Simulation summary

When CuAl3As2Te2 [P-4m2] is calculated with PET-OMat-S (machine-learned potential), the K0 is 58 GPa.